Q: What does HSE06@PBE give for Mo4SSeTe6 [Pm] (uniaxially strained by +0.75% along [010])?
A: The calculated minimum direct band gap is 1.270 eV.

Q: What does TASK give for In2GaP3 [I-4m2] (-3% equibiaxial strain in (110))?
A: The electron band mass is 0.21 m_e.

Task: estimate the DFT (PBE) result for Ba2TiNbO6 [P4/mmm] (under an applied pressure of 5 GPa).
Answer: density of states within about 0.2 eV of the Fermi energy 0.194 states/eV per atom

Task: estimate the DFT (PBEsol) result for hexagonal Co2Ge [P63/mmc].
Answer: density of states within about 0.2 eV of the Fermi energy 1.056 states/eV per atom